Q: What does r2SCAN + T-matrix and Boltzmann transport give for As at the C position in zinc-blende SiC (1E20 defects/cc, defect charge +1, free-carrier scattering off) (remark: this method missed its lab check on dopants that give free carriers; may not be converged in the phonon mesh)?
A: The lattice thermal conductivity κ_L at 300 K in the mass-only approximation for defect scattering is 236 W m-1 K-1.